Formula, Space group, Theory, Volume [Å³/atom]
Ho3W2B10, C2/m, PBE, 10.3